Computed values

At the DFT (r2SCAN) level, Ag at the Pt position (next to 4 Mn and 8 Pt) in YMnPt6 (P4/mmm) (sublattice concentration 1/24) shows a density of states within about 0.4 eV of the Fermi level of 0.668 states/eV per atom, a spin polarisation near the Fermi level of 5.23 %, a net spin moment of the cell of 18.66 μB and a largest spin moment on one atom of 4.239 μB.
According to DFT (LDA), a Ge substitutional on Al (Ge<sub>Al</sub>) (site 4 of 6) in triclinic Al<sub>6</sub>Ni<sub>4</sub>PtIr (P1, #1) (1 in every 18 substituted) has a density of states within about 0.4 eV of the Fermi level of 0.378 states/eV per atom.
At the hybrid DFT (HSE06) level, a Zn substitutional on Si (Zn<sub>Si</sub>) in tetragonal ditantalum silicide (Ta<sub>2</sub>Si) (I4/mcm, #140) (1 in every 8 substituted) shows a density of states within about 0.4 eV of the Fermi level of 0.436 states/eV per atom.
At the DFT (r2SCAN) level, tetragonal MoW<sub>2</sub>Ta<sub>3</sub> (P4/mmm, #123) shows a density of states within about 0.4 eV of the Fermi level of 0.745 states/eV per atom.
According to optB88-vdW, neutral Zr on the Ag site (Zr<sub>Ag</sub>) in cubic AgIrZrSc (F-43m, #216) (32-atom supercell) has a density of states within about 0.4 eV of the Fermi level of 0.808 states/eV per atom.
At the DFT (LDA) level, IrRhAu4Zn10 (Cmmm) shows a density of states within about 0.4 eV of the Fermi level of 0.275 states/eV per atom.
According to r²SCAN+rVV10, triclinic Zn<sub>10</sub>Cu<sub>2</sub>Mg (P-1, #2) has a density of states within about 0.4 eV of the Fermi level of 0.264 states/eV per atom.
According to r²SCAN+D3(BJ)-ATM, Ga substituting for Au (site 4 of 5) in Mg3Au12In (P4/mmm) (1 in 24) has a density of states within about 0.4 eV of the Fermi level of 0.312 states/eV per atom.
At the HISS level, monoclinic W<sub>9</sub>Nb<sub>3</sub>S<sub>16</sub>Cl<sub>2</sub>Te<sub>6</sub> (Cm, #8) (two solute atoms far from each other) shows a density of states within about 0.4 eV of the Fermi level of 0.166 states/eV per atom.
According to revTPSS, Zr substituting for Cr (12-fold site) in Cr23C6 (Fm-3m) (1 in 23) has a density of states within about 0.4 eV of the Fermi level of 0.862 states/eV per atom.
At the HSEsol level, a neutral vacant Au site (Va<sub>Au</sub>) (14-fold site) in rhombohedral Zn<sub>4</sub>AgAu<sub>3</sub> (R-3m, #166) (32-atom supercell) shows a density of states within about 0.4 eV of the Fermi level of 0.219 states/eV per atom.
At the DFT (r2SCAN) level, tetragonal PdRh<sub>3</sub>Sr<sub>2</sub>Ge<sub>4</sub> (P-4m2, #115) shows a density of states within about 0.4 eV of the Fermi level of 0.592 states/eV per atom.